According to TASK, Si on Hf's site near the interface of monoclinic HfO2(001) on amorphous SiO2 (5.8 Å into monoclinic HfO2 from interface 1, site bonded to 7 O) (remark: one site in one model; a metastable level in HSE06; its depth differs with its charge; the same calculation in HSE06 missed its lab check) has a height of the +1/0 charge-state transition level above the valence band maximum of monoclinic HfO2 of 0.25 eV. According to r²SCAN+rVV10 on rescaled r²SCAN geometries, diffusion of interstitial C in iridium oxide (IrO2) [P42/mnm] (host O pushed off its site and replaced by C in the relaxed initial state) (remark: not checked against measurements) has a [001] migration barrier ΔE_mig without zero-point vibrational energy (ZPVE) of 1.81 eV and a diffusion barrier along [001] with r2SCAN zero-point correction of 1.78 eV. At the r²SCAN+rVV10 level, a short-circuited V(001)/KNbO3(001)/V(001) capacitor with a tetragonal P4mm film (16 cation planes thick, ending in NbO2 below and KO above, bcc V strained to fit the film, abrupt single-domain model, polarized away from the top interface) (remark: not checked against measurements; the electrode is strained by up to 5.8%) shows a strain normal to the interface at the film's mid-thickness, taking bulk with the same in-plane lattice as zero of 0.2 %. According to PBEsol on r²SCAN geometries, solute Ca atoms in titanium boride (TiB2) [P6/mmm] (Δμ_i ≤ 0 and vacancy E_f ≥ 0 as the only bounds on the rich limits, no limits from other compounds) (remark: the same calculation in r2SCAN missed its lab check; may not be converged with the cell's size; this route is in doubt) has an equilibrium activation energy for diffusion by the Ti vacancy mechanism, relative to its most stable site (Ti-rich limit) of 11.80 eV and an equilibrium activation energy Q for diffusion via Ti vacancies in the B-rich limit, measured from its lowest-energy site of 8.41 eV. At the PBEsol on rescaled r²SCAN geometries level, F_i in zirconium boride (ZrB2) [P6/mmm] (lowest-energy site, F coordinated by 3 Zr and 8 B, F from HF with H2 as by-product) (remark: not checked against measurements) shows a solution energy E_sol excluding zero-point energy of 5.70 eV and a zero-point-corrected dissolution energy (zero-point term from r²SCAN) of 5.68 eV. At the DFT (LDA) level, anatase TiO2 with 1 Ca for Ti and 2 interstitial H in 8 formula units (lowest arrangement found, stress-free, space group P1, the ideal anatase cell's axes a ≤ b) (remark: the same calculation in r2SCAN+rVV10 missed its lab check) shows a soft-mode share of the a-axis lattice permittivity of 0.09. At the r²SCAN ΔSCF level, the (Se_Si + Te_Si) complex in c-Si (charge +2, atom: Te with 3 Si at 2.58 Å, part of the defect) (remark: such values missed their lab check, which had only other elements; one k-point can split like atoms by about 0.3 eV) shows a Te 3d core-level shift with respect to Te_Si in the +2 charge state of -0.78 eV, an initial-state Te 3d binding-energy shift with respect to the Te_Si defect with charge +2 of -0.92 eV and a core-hole screening contribution to the Te 3d binding-energy shift with respect to substitutional Te_Si with charge +2 of 0.14 eV. At the DFT-PBEsol level, the band of the antisymmetric C-H stretch of CH2 bonded to C and Ir (one mode per cell) at the reacting site after the step ZnEt* → Zn* + Et* (earlier: ZnEt2 dissociates at its bond to Et) on pristine Ir(111) (A_cell = 1.0 nm²) (remark: the product may have lower forms) shows a mean bond distance of the stretching bonds of 1.104 Å. According to DD-RSH-CAM, Hf_Si in O4SiZr [I41/amd] (remark: this charge state isn't settled) has a nearest-neighbor Hf-O distance (charge state +3) of 1.91 Å, an off-center displacement of Hf (charge state +3) of 1.47 Å, a nearest-neighbor Hf-O distance (charge state 0) of 1.89 Å and an off-center displacement of Hf (charge state 0) of 0.00 Å. According to r²SCAN+rVV10, the band of the rock of NH2 bonded to Ga (mixed with the wag of NH2 bonded to Ga; 6 modes per cell) on GaN(10-10), with one NH2 on each top Ga and one H on each top N (1.0 nm² cell) (remark: not checked against measurements) has an IR band intensity per simulation cell (electric field along the surface normal) of 2.3 km/mol. At the DFT-HSE06 level, the (F_C + Ge_Si) complex in 4H-CSi (most favourable atomic arrangement for each defect charge) (remark: its two charges lie on unlike sites or axes; not checked against measurements) shows a defect level E(+3/+1) − E_v, hydrostatic strain with ΔV/V₀ = -1.5% of 0.860 eV, a defect level E(+3/+1) − E_v, hydrostatic strain with ΔV/V₀ = +1.5% of 0.878 eV, a Fermi level above E_V at which the stable charge state changes between +3 and +1, with -2% biaxial strain in the (001) plane of 0.667 eV, a Fermi level above E_V at which the stable charge state changes between +3 and +1, with +2% biaxial strain in the (001) plane of 0.862 eV, a (+3/+1) charge transition level above the VBM at -1% strain under uniaxial stress along [100], most favorable defect orientation of 0.723 eV and a (+3/+1) charge transition level above the VBM at +1% strain under uniaxial stress along [100], most favorable defect orientation of 0.826 eV. At the transition-state theory on PBEsol level, a single W adatom on Ru(0001) with Ge in a quarter of its top layer (remark: not checked against measurements; the added element's arrangement is assumed; the prefactor is assumed, and may be tenfold off) shows an exchange rate per path with a surface atom at 25 °C of 2.2e-06 s⁻¹, an exchange rate per path with a surface atom at 100 °C of 0.014 s⁻¹, an exchange rate per path with a surface atom at 250 °C of 330 s⁻¹ and an exchange rate per path with a surface atom at 400 °C of 94000 s⁻¹. At the DFT-r2SCAN level, the (B_Mg + B_Mg) complex in rocksalt MgO (charge -1, C2v symmetry, local vibrational mode: the 5th highest of 5, mostly of atoms other than the defect's B and B) (remark: its lab check passed, but had no case like this; may lie within the host's longitudinal optical band) shows a ν_harm of 722 cm-1. According to r²SCAN+rVV10, the band of the antisymmetric Mo-Cl stretch of Cl bonded to Mo and W (one mode per cell) at the reacting site before the step MoCl4* → MoCl3* + Cl* (earlier: MoCl5 dissociates at its bond to Cl) on bare W(110) (1.1 nm² cell) has a mean bond distance of the stretching bonds of 2.439 Å and a Cartesian spring constant between the bonded atoms along the internuclear axis of 6.1 eV/Å². According to G0W0@ωB97X-D3(BJ)//ωB97X-D3(BJ), gaseous InMe3(OMe2) (name: (dimethyl ether)trimethylindium) (remark: not checked against measurements) has a negative of the energy of occupied level 14 relative to vacuum, counted from the highest, degenerate levels grouped of 23.1 eV, a negative of the energy of occupied level 15 relative to vacuum, counted from the highest, degenerate levels grouped of 24.3 eV and a negative of the energy of occupied level 16 relative to vacuum, counted from the highest, degenerate levels grouped of 32.9 eV. At the G0W0@ωB97X-D3(BJ)//ωB97X-D3(BJ) level, gaseous BF(NH2) (name: amidofluoroboron) (remark: not checked against measurements) shows a negative of the energy of occupied level 7 relative to vacuum, counted from the highest, degenerate levels grouped of 18.1 eV, a negative of the energy of occupied level 8 relative to vacuum, counted from the highest, degenerate levels grouped of 19.3 eV, a negative of the energy of occupied level 9 relative to vacuum, counted from the highest, degenerate levels grouped of 28.2 eV and a negative of the energy of occupied level 10 relative to vacuum, counted from the highest, degenerate levels grouped of 37.8 eV. According to ωB97M-V//ωB97X-D3(BJ), the reactant complex of the gas-phase ligand exchange SnCl2 + Si(CH3)3(N(CH3)2) → Sn(N(CH3)2)Cl + SiCl(CH3)3 (S = 0) (remark: not checked against measurements) has a relative enthalpy at 298 K (vs. separated reactants) of -98.7 kJ/mol. At the TASK level, interstitial H near the interface of Al2O3 on Ge(001) (0.5 Å into the amorphous Al2O3 from interface 2, the lower (001) face of Ge against Al2O3, bonded to 1 O at charge +1, bonded to 1 O at charge -1) (remark: one site in one model; the H stays a proton, with its electrons on the stack's own atoms; not converged with the cell's size; the same calculation in HSE06 missed its lab check) shows a thermodynamic transition level ε(+1/-1) relative to the Ge valence band maximum of 0.65 eV. At the ωB97M-V/SMD//B3LYP-D4 level, the aqueous NbO(OH)2-ONbO(OH)2 + F⁻ reaction (Nb–O cleavage, Nb2O5 cluster model) (3 additional explicit waters, etchant concentration 1 mol/L, via initial coordination of the entering group to the metal) (remark: this method missed its lab check; the change with temperature is unreliable; rough, as its top isn't a saddle; the metal has fewer neighbors than in many solids, so may react far more easily than its film; the metal may hold too few waters; ωB97M-V's barriers on metals are below measured ones; forms with a further bridge, which can be much lower, were left out) shows an overall free-energy barrier ΔG‡ (80 °C, largest climb from the reactants or any earlier minimum) of 44.1 kJ/mol and a log10 of the Eyring rate constant per bond (s⁻¹) at 80 °C and 1 M etchant of 6.3. According to DFT-r2SCAN, tungsten carbide (WC) [P-6m2] (WC-type phase, preloaded to 2 GPa in hydrostatic tension, then stretched along [2-1-10], other stresses kept at their preload values, stress and strain measured from the preloaded state) has a transverse strain along [0001] at 15% tensile strain of -1.6 %, a transverse strain along [0001] at 17.5% tensile strain of -1.9 %, a transverse strain along [0001] at 20% tensile strain of -2.0 %, a transverse strain along [0001] at 22.5% tensile strain of -2.2 %, a transverse strain along [0001] at 25% tensile strain of -2.5 % and a transverse strain along [0001] at 27.5% tensile strain of -2.7 %. At the r²SCAN+rVV10//rev-vdW-DF2 level, SiHCl3 adsorbed on the mixed nickel/silicon-terminated (111) face of NiSi already covered with 2.6 PF3 species per square nanometer (lateral cell area: 1.16 nm²) (remark: the same calculation in rev-vdW-DF2 missed its lab check on clean surfaces) shows an adsorption energy ΔE_ads (exothermic negative) of -0.40 eV and an adsorption energy difference from the bare surface (positive if weaker) of 0.03 eV. At the ωB97M-V//ωB97X-D3(BJ) level, the gas-phase insertion WH2Cp2 + GeH2 → WH(GeH3)Cp2 shows an Eckart tunnelling correction κ for the highest-energy TS at 100 °C of 1, an Eckart tunnelling correction κ for the highest-energy TS at 200 °C of 1, an Eckart tunnelling correction κ for the highest-energy TS at 300 °C of 1 and an Eckart tunnelling correction κ for the highest-energy TS at 400 °C of 1. According to LAK on r²SCAN geometries, an O atom (bonded to 3 Ga; 3.04 Å from the defect) at an O vacancy (charge +2; the missing O was bonded to 3 Ga; nearest metals Ga at 1.9 Å, Ga at 2.1 Å, Ga at 2.4 Å, Ga at 3.3 Å and Ga at 3.3 Å) in amorphous In-Ga-Zn-O (In:Ga:Zn = 1:3:2) (remark: such values missed their lab check; a learned potential made the glass; includes a lasting rearrangement of the glass) has a ¹⁷O NMR quadrupolar coupling parameter C_Q of 4.48 MHz. At the r²SCAN + harmonic transition-state theory level, a regular O atom near the interface of SiO2 on 4H-SiC(1-100) (2.0 Å into the amorphous SiO2 from interface 1, total charge +1, reaction: among the atoms of H in a bond of the channel, a step that breaks C-H and forms O-H) (remark: one path at one site in one model; a more direct path may be much lower; only H's modes are counted; no tunnelling; not checked against measurements) shows a forward H/D kinetic isotope effect at 125 °C of 3.1 and a forward H/D kinetic isotope effect at 400 °C of 2.1. At the HSE06 on r²SCAN geometries level, GaP (F-43m) with Te on 3.12% of the P sites (7.7×10²⁰ cm⁻³) (periodic array of neutral dopants, at the undoped r2SCAN lattice, no spin-orbit coupling) (remark: not checked against measurements) shows a cell volume times rms matrix element of the dopant potential between conduction states separated by 1.15 Å⁻¹ and lying 0.03 eV from the band edge of 110 eV Å³. At the r²SCAN+rVV10 on r²SCAN geometries level, an interstitial Co atom in a-SiO2 with an OH:Si ratio of 1:6 (q = 0, cell-to-cell mean) (remark: not checked against measurements; the glass is a bond-switching model; a saddle is unconfirmed; a lower path may be missing) shows a barrier to diffuse 10 Å from its lowest-energy site of 2.20 eV. According to optB88-vdW//rev-vdW-DF2, the reaction Al(CH3)2(Cp)* → Al(CH3)2* + (Cp)* on Al/Cu-terminated η2-CuAl(001) (axes b < c < a) (remark: this method puts whole depositions too far uphill) has a ΔE_r (each adsorbed species calculated separately) of -0.21 eV. According to DFT-r2SCAN, layered hexagonal (held flat) GaN with Ca on 18.8% of the cation sites and compensating vacancies on 6.25% of the N sites (stress-free, one quasi-random Ga39Ca9N45 cell) (remark: not checked against measurements) has a unit-cell edge length a of 3.401 Å and a c-axis lattice parameter of 4.795 Å. At the optB88-vdW//rev-vdW-DF2 level, the reaction Si3H8* → SiH3SiHSiH3* + H* on Co/Si-terminated CoSi(100) precovered with 0.6 iPr-dad per nm² (1.56 nm² cell, iPr-dad: 1,4-diisopropyl-1,4-diazabutadiene) (remark: the same calculation in rev-vdW-DF2 missed its lab check on clean surfaces' barriers; the clean surface's value is doubtful; the clean surface's cell may differ in width) shows a TS energy shift, covered minus clean surface, gas-referenced of -0.07 eV. According to DFT-r2SCAN, the polar Pca2₁ phase of HfO2 with 6.25 cat.% Sn (Hf30Sn2O64 SQS (one configuration), (001) film strained biaxially by 0%, collective polarization reversal with role reversal of polar and spacer layers) (remark: the same calculation in r2SCAN+rVV10 missed its lab check; real films switch at far lower fields) has an intrinsic coercive field from max. dE/dP along the path, forward switching of 16.9 MV/cm and an ideal coercive field from the steepest point of the switching energy profile, backward of 17.1 MV/cm. At the LAK on r²SCAN geometries level, an O atom (bonded to 2 Ga and 1 Zn at 1.86 to 1.96 Å) in amorphous In-Ga-Zn-O (In:Ga:Zn = 1:3:6) (defect-free, melt-quenched sample 8) (remark: such values missed their lab check; a learned potential made the glass) shows a ¹⁷O NMR quadrupolar coupling parameter C_Q of 5.14 MHz. According to r²SCAN ΔSCF on r²SCAN+rVV10 geometries, a surface O atom (bonded to 3 Zr, and to Zr of the adsorbate; 1.0 Å below the adsorbate-free surface's top heavy atom) beside the adsorbed product of the step O-Zr(C5H5)(NMe2)2* → O-ZrH(C5H5)(NMe2)* + MeN=CH2 (earlier: ZrCp(NMe2)3 binds at O-H and loses NMe2 as HNMe2) on hydroxylated (-111) face of monoclinic-phase ZrO2 bearing 4.5 bridging OH groups per square nanometer (surface concentration Γ = 0.75 nm⁻²) (remark: its lab check passed, but had no case like this; the product may have lower forms) has an O 1s core-level binding energy (CLBE, from the surface's pre-adsorption vacuum level, aligned to one measured peak) of 534.64 eV, a ΔBE(O 1s) vs. the substrate peak of -0.02 eV, an initial-state term of ΔE_B(O 1s) relative to the substrate line of 0.04 eV and a final-state contribution to the O 1s core-level shift relative to the substrate peak of -0.06 eV.